{"formula": "ZrTi3NbN5", "sg": "No. 160", "case": "neutral antisite Nb on the Ti sublattice (site 1 of 3), supercell of 40 atoms", "xc": "PBEsol", "remark": "doubtful: the cells may differ in a second way, such as a distortion that only some of them made, so their differences needn't come from the stated change", "density of states within about 0.4 eV of the Fermi energy [states/eV per atom]": 0.396}
{"formula": "Ti", "sg": "No. 191", "case": "substitutional Al (14-fold site), substitution level 1/36", "xc": "PBEsol", "density of states within about 0.4 eV of the Fermi energy [states/eV per atom]": 1.106}
{"formula": "WMo3", "sg": "P2/m", "case": "Ta substituting for W, 1 in 8", "xc": "HSE06", "density of states within about 0.4 eV of the Fermi energy [states/eV per atom]": 0.426}
{"formula": "V4Pt5Pd", "sg": "No. 123", "xc": "HSE12s", "density of states within about 0.4 eV of the Fermi energy [states/eV per atom]": 0.492}
{"formula": "LuSc3HfN4", "sg": "No. 8", "xc": "PBEsol", "density of states within about 0.4 eV of the Fermi energy [states/eV per atom]": 0.313, "ΔH_mix relative to Sc4HfN4 (I4/m) and Lu4HfN4 (I4/m) [meV atom⁻¹]": 11.45}
{"formula": "Zr2Pd2Cu2GaAl", "sg": "No. 115", "case": "neutral antisite Pd on the Al sublattice, supercell of 32 atoms", "xc": "r2SCAN", "density of states within about 0.4 eV of the Fermi energy [states/eV per atom]": 0.459}
{"formula": "β-W", "case": "substitutional Ca (12-fold site), substitution level 1/32", "xc": "PBEsol", "density of states within about 0.4 eV of the Fermi energy [states/eV per atom]": 0.556}
{"formula": "PtCu3", "sg": "No. 139", "case": "Cu-site Au (site 2 of 2), substitution level 1/24", "xc": "r2SCAN", "density of states within about 0.4 eV of the Fermi energy [states/eV per atom]": 0.350}
{"formula": "NbRhAu", "sg": "No. 107", "case": "neutral missing Nb atom, supercell of 27 atoms", "xc": "PBEsol", "density of states within about 0.4 eV of the Fermi energy [states/eV per atom]": 0.547}
{"formula": "Sc5Sn3", "sg": "No. 193", "case": "neutral missing Sc atom (15-fold site), supercell of 32 atoms", "xc": "r2SCAN", "density of states within about 0.4 eV of the Fermi energy [states/eV per atom]": 0.743}
{"formula": "HfRh6SiP3", "sg": "P-6", "case": "neutral Rh vacancy (11-fold site), 33-atom cell", "xc": "PBEsol", "density of states within about 0.4 eV of the Fermi energy [states/eV per atom]": 0.457}
{"formula": "Cr3Si-type Mo3Si", "case": "Si-site Pd, Pd doping level: 12.5%", "xc": "r2SCAN", "density of states within about 0.4 eV of the Fermi energy [states/eV per atom]": 0.462}